DFT results

[transition-state theory on optB88-vdW//r²SCAN+rVV10] TiN(111), with a full layer of O in the places of the next N, and H on one O in three, carrying the product of O-H* + Ru(EtCp)(NC4H4) → O-Ru(EtCp)* + pyrrole, reaction Ru(EtCp)* + H2 → RuH(EtCp)* + H* (with that H on an atom that held the fragment), supercell area 0.93 nm², p_gas = 10 Pa (remark: not checked against measurements; the precursor's own reaction is doubtful; the product can fall back, so it assumes a further step that takes 1 s): log10 of the net turnover frequency in s⁻¹ at 150 °C, neglecting competing reactions = -17.0, log10 of the net turnover frequency in s⁻¹ at 250 °C, neglecting competing reactions = -15.8, log10 of the net turnover frequency in s⁻¹ at 350 °C, neglecting competing reactions = -15.0, log10 of the net turnover frequency in s⁻¹ at 450 °C, neglecting competing reactions = -14.4
[ωB97M-V//r²SCAN+rVV10] noncrystalline HfO2 having OH at an areal density of 6.7 per nm², plus the surface species produced by Ru(dmbd)(CO)3 → Ru(dmbd)(CO)2* + CO, reaction Ru(dmbd)(CO)2* + H2 → Ru(dmbd)(CO)(H2)* + CO, simulation cell cross-section 1.19 nm² (remark: not checked against measurements; one patch of a glass that a learned potential made; the precursor's own reaction is doubtful): reaction energy to the adsorbed products, relative to the separated reactants = 0.71 eV, by-product desorption energy = 0.27 eV
[transition-state theory on optB88-vdW//r²SCAN+rVV10] OH-terminated hexagonal La2O3(0001) at a coverage of 10.0 OH nm⁻², reaction [C6H6N]* + MoCl5 → Cl* + [C6H6N]MoCl4 at a full inhibitor layer of aniline (bound by aniline + OH* → C6H6N* + H2O; 3.3 per nm²), supercell area 1.20 nm², p_gas = 10 Pa (remark: not checked against measurements; other bonds change too; the slab has a lower form; the surface has many forms, and lower ones may exist; with estimated vibrations): Arrhenius activation energy for product desorption into the gas phase at 400 °C = 1.27 eV, log10[k_des(product) (s⁻¹)] at 400 °C = 10.3
[transition-state theory on optB88-vdW//r²SCAN+rVV10] O-precovered Mo(110) (θ = 0.5 ML, threefold hollows, 2×1 structure), reaction RuCp2 → Ru(C5H5)* + C5H5* (RuCp2 = bis(cyclopentadienyl)ruthenium), supercell area 1.12 nm², p_gas = 10 Pa (remark: r2SCAN+rVV10 missed its lab check on sticking probabilities; a higher saddle may lie on the way; the product can fall back, so it assumes a further step that takes 1 s; with estimated vibrations): log10 of the net turnover frequency in s⁻¹ at 150 °C, neglecting competing reactions = -3.7, log10 of the net turnover frequency in s⁻¹ at 250 °C, neglecting competing reactions = -3.2, log10 of the net turnover frequency in s⁻¹ at 350 °C, neglecting competing reactions = -4.4, log10 of the net turnover frequency in s⁻¹ at 450 °C, neglecting competing reactions = -5.6
[optB88-vdW//r²SCAN+rVV10] bare Cu(111), reaction Ru(EtCp)2 → Ru(EtCp)* + EtCp* (Ru(EtCp)2 = bis(ethylcyclopentadienyl)ruthenium) at a full inhibitor layer of butylsilane (bound by SiH3(nBu) → SiC4H11* + ½ H2; 6.1 per nm²), 1.48 nm² cell (remark: not checked against measurements; a surface atom is drawn up, over an unknown barrier; from a constrained structure, not a true saddle; its electronic state is in doubt): transition-state level, with the zero of energy at the separated reactants = 4.39 eV, barrier height measured from the adsorbed state = 5.08 eV
[r²SCAN+rVV10] clean (0001) facet of Co, reaction MoO2Cl2 → MoOCl2* + O* at a full inhibitor layer of butylphosphonic acid (bound by BuPO3H2 → PC4H10O3* + ½ H2; 5.4 per nm²), simulation cell cross-section 1.47 nm² (remark: not checked against measurements; the inhibitors move aside, over an unknown barrier): reaction energy to the adsorbed products, relative to the separated reactants = 0.59 eV
[r²SCAN+rVV10] clean (110) facet of Ta, HfCl4 adsorbed on a full inhibitor layer of aniline (bound by aniline → C6H6N* + ½ H2; 2.4 per nm²), less one molecule per cell,, simulation cell cross-section 1.23 nm² (remark: not checked against measurements): adsorption energy for molecular (undissociated) adsorption, negative if favourable = -3.50 eV
[r²SCAN+rVV10] a-Al2O3 (7.2 OH/nm²), reaction C7H18NO3Si* + H* → C7H19NO3Si at a full inhibitor layer of (3-aminopropyl)triethoxysilane (bound by APTES + H* → SiC7H18NO2* + C2H6O; 0.9 per nm²), simulation cell cross-section 1.11 nm² (remark: this method missed its lab check on layers' densities and losses; one patch of a glass that a learned potential made; the slab has a lower form): energy barrier = 0.80 eV, largest barrier from a minimum on the path itself = 0.90 eV, ΔE_rxn (adsorbed products) = 0.70 eV, ΔE_rxn to the separated products = 2.69 eV, by-product desorption energy = 1.99 eV
[transition-state theory on optB88-vdW//r²SCAN+rVV10] clean (0001) facet of Ru, reaction [C6H5O]* + Hf(NMe2)4 → NMe2* + [C6H5O]Hf(NMe2)3* (Hf(NMe2)4 = tetrakis(dimethylamido)hafnium) at a full inhibitor layer of phenol (bound by phenol → C6H5O* + ½ H2; 2.5 per nm²), supercell area 1.57 nm², p_gas = 10 Pa (remark: not checked against measurements; an unconfirmed saddle; with estimated vibrations): log10 of the first-order rate constant for reaction of the adsorbed species, in s⁻¹, at 250 °C = -2.6
[transition-state theory on r²SCAN+rVV10] wurtzite-type CoO(0001) surface with a bridging OH coverage of 5.7 nm⁻² (model of the native oxide of Co), reaction O-H* + MoO2Cl2 → O-MoO2Cl* + HCl at a full inhibitor layer of aniline (bound by aniline + OH* → C6H6N* + H2O; 3.6 per nm²), supercell area 1.40 nm², p_gas = 10 Pa (remark: not checked against measurements; with estimated vibrations): log10[k_des(product) (s⁻¹)] at 400 °C = 12.4, log10 of the reaction probability at 400 °C = 0.0
[transition-state theory on optB88-vdW//r²SCAN+rVV10] NH2/H-terminated Si(100)-(2×1) (one of each per dimer, all NH2 on the same side of the dimer row), reaction Si-H* + Ru(EtCp)2 → Si-Ru(EtCp)* + EtCpH (Ru(EtCp)2 = bis(ethylcyclopentadienyl)ruthenium) at a full inhibitor layer of butanethiol (bound by BuSH + NH2* → C4H9S* + NH3; 3.4 per nm²), less one molecule per cell,, supercell area 1.18 nm², p_gas = 10 Pa (remark: not checked against measurements; a spectator ligand has slipped on or left its metal; an unconfirmed saddle; with estimated vibrations): log kb (base 10, backward reaction, s⁻¹) at 250 °C = 3.4, log10 of the reaction probability at 250 °C = -16.6
[transition-state theory on optB88-vdW//r²SCAN+rVV10] bare NiAl(110), reaction HfCp(NMe2)3 → C11H22HfN3* + H* (by C-H scission; HfCp(NMe2)3 = (cyclopentadienyl)tris(dimethylamido)hafnium), 0.92 nm² cell, gas at 10 Pa (remark: r2SCAN+rVV10 missed its lab check on sticking probabilities; assumes that the H is carried off; crowded by its periodic images): log10 of the net turnover frequency in s⁻¹ at 150 °C, neglecting competing reactions = -2.8, log10 of the net turnover frequency in s⁻¹ at 250 °C, neglecting competing reactions = -3.0, log10 of the net turnover frequency in s⁻¹ at 350 °C, neglecting competing reactions = -3.2, log10 of the net turnover frequency in s⁻¹ at 450 °C, neglecting competing reactions = -3.2